crystal  symmetry  system  method  substitution energy [eV]
Sr2Ir3AuGa4 intermetallic  #21  Ge-for-Ga substitution (site 1 of 3), 1 in 12  DFT-r2SCAN  0.06